First-principles data

Calculations on Br3GaIn (No. 14) with r²SCAN yield a high-frequency dielectric constant ε_∞ (r2SCAN) of 4.32.
Calculations on eulytine (bismuth orthosilicate) with r²SCAN yield a high-frequency dielectric constant ε_∞ (r2SCAN) of 3.93.
With r²SCAN, we obtain for Ba2NbN3 (C2/c) a high-frequency dielectric constant ε_∞ (r2SCAN) of 5.92.
With r²SCAN, we obtain for scheelite-type CaF4Zn a high-frequency dielectric constant ε_∞ (r2SCAN) of 2.27.
Calculations on cristobalite-type boron arsenate with r²SCAN yield a high-frequency dielectric constant ε_∞ (r2SCAN) of 2.90.
With r²SCAN, we obtain for Ca3PbTi4O12 (Pm) a high-frequency dielectric constant ε_∞ (r2SCAN) of 5.82.
With r²SCAN, we obtain for BaLiN (No. 62) a high-frequency dielectric constant ε_∞ (r2SCAN) of 7.09.
With r²SCAN, we obtain for Sr4ZrN4 (P-1) a high-frequency dielectric constant ε_∞ (r2SCAN) of 5.68.
Calculations on CdK2O4Sn (No. 13) with r²SCAN yield a high-frequency dielectric constant ε_∞ (r2SCAN) of 3.58.
Calculations on N3TaTh (No. 221) with r²SCAN yield a high-frequency dielectric constant ε_∞ (r2SCAN) of 16.59.
With r²SCAN, we obtain for Ba2GeS4 (No. 11) a high-frequency dielectric constant ε_∞ (r2SCAN) of 4.58.
Calculations on SrI2 (strontium iodide) (No. 61) with r²SCAN yield a high-frequency dielectric constant ε_∞ (r2SCAN) of 3.62.